Simulation summary

Task: estimate the DFT (PBEsol) result for a (100) film of Sc2Te (about 8 Å thick).
Answer: lattice constant a 3.893 Å, lattice constant b 10.46 Å, mean distance to the nearest neighbour 2.918 Å and height between the outermost atoms 5.260 Å

Q: What does DFT (r2SCAN) give for W at the Ga position in α-silver gallium oxide in R-3m, No. 166 (sublattice concentration 1/7)?
A: The lattice constant a is 3.019 Å, the lattice constant c is 18.90 Å, the mean distance from the doped site to its 6 nearest neighbours is 2.054 Å and the change in volume per atom is 3.360 %.

Q: What does DFT (r2SCAN) give for Pb at the Al position in rhombohedral MgAu₄Zn₂Al in R-3m, No. 166 (sublattice concentration 1/4)?
A: The lattice constant a is 4.557 Å, the lattice constant c is 22.32 Å, the mean distance from the doped site to its 8 nearest neighbours is 2.964 Å and the change in volume per atom is 3.598 %.

Q: What does DFT (PBEsol) give for Si at the Ga position in orthorhombic Sc₅Ga₂Te in Fmmm, No. 69 (sublattice concentration 1/8)?
A: The lattice constant a is 10.38 Å, the lattice constant b is 10.32 Å, the lattice constant c is 12.30 Å, the mean distance from the doped site to its 9 nearest neighbours is 2.775 Å and the change in volume per atom is -0.512 %.

Task: estimate the DFT (r2SCAN) result for Sr2PtPd3Al4 in P-4m2 (remark: doubtful: the k-mesh, or the interpolation on it, may be too coarse).
Answer: lattice constant a 4.441 Å and lattice constant c 10.13 Å

Task: estimate the DFT (r2SCAN) result for monoclinic Mg₈Rh₂Au in C2/m, No. 12.
Answer: lattice constant a 14.48 Å, lattice constant b 4.435 Å, lattice constant c 6.695 Å, density 4.996 g/cm³, mean distance to the nearest neighbour 2.693 Å and β of the conventional cell 112.6 °

Q: What does DFT (r2SCAN) give for In at the Ge position in tetragonal Ni₅GeSi in P4/mmm, No. 123 (sublattice concentration 1/4)?
A: The lattice constant a is 3.648 Å, the lattice constant c is 6.155 Å, the mean distance from the doped site to its 12 nearest neighbours is 2.605 Å and the change in volume per atom is 2.012 %.

Q: What does DFT (r2SCAN) give for Br at the O position (next to 1 Ge and 2 Si) in orthorhombic ordered Ge₀.₅Si₀.₅O₂ in Cmmm, No. 65 (sublattice concentration 1/16)?
A: The lattice constant a is 5.994 Å, the lattice constant b is 7.090 Å, the lattice constant c is 2.830 Å, the mean distance from the doped site to its 3 nearest neighbours is 2.447 Å and the change in volume per atom is 17.52 %.

Task: estimate the DFT (PBEsol) result for Al at the Se position (3-fold site) in monoclinic Bi₂Se₃O₁₀ in C2/c, No. 15 (sublattice concentration 1/6).
Answer: lattice constant a 16.23 Å, lattice constant b 7.377 Å, lattice constant c 8.251 Å, mean distance from the doped site to its 3 nearest neighbours 1.747 Å and change in volume per atom 3.396 %

Task: estimate the DFT (r2SCAN) result for rhombohedral Hf₈C₄N in R-3m, No. 166.
Answer: lattice constant a 6.534 Å, lattice constant c 15.81 Å, density 12.70 g/cm³, mean distance to the nearest neighbour 2.263 Å and mean distance from Hf to its 3 nearest neighbours 2.267 Å

Task: estimate the DFT (r2SCAN) result for Al8As7Sb in Cm.
Answer: lattice constant a 13.45 Å, lattice constant b 4.061 Å and lattice constant c 14.06 Å

Q: What does DFT (r2SCAN) give for Al at the Ge position in monoclinic Li₂ZnGeS₄ in Pc, No. 7 (sublattice concentration 1/8)?
A: The lattice constant a is 6.246 Å, the lattice constant b is 6.534 Å, the lattice constant c is 10.02 Å, the mean distance from the doped site to its 4 nearest neighbours is 2.250 Å and the change in volume per atom is -0.047 %.

Q: What does DFT (r2SCAN) give for CdZn3Te4 in Pmm2?
A: The lattice constant a is 4.393 Å, the lattice constant b is 8.817 Å and the lattice constant c is 6.221 Å.

Task: estimate the DFT (r2SCAN) result for Cd substituting for Cu in 3R β-CuCNS in R3m (6.25% Cd).
Answer: lattice constant a 3.852 Å, lattice constant c 16.39 Å, mean distance from the doped site to its nearest neighbour 2.305 Å and change in volume per atom 3.492 %

Q: What does DFT (r2SCAN) give for tetragonal Ru₂Pt₂NiAl₅ in P4/mmm, No. 123?
A: The lattice constant a is 3.039 Å and the lattice constant c is 14.48 Å.

Task: estimate the DFT (PBEsol) result for Al at the Ge position in orthorhombic FeGaGe in Fddd, No. 70 (sublattice concentration 1/12).
Answer: lattice constant a 4.747 Å, lattice constant b 8.522 Å, lattice constant c 16.34 Å, mean distance from the doped site to its 15 nearest neighbours 2.863 Å and change in volume per atom -0.017 %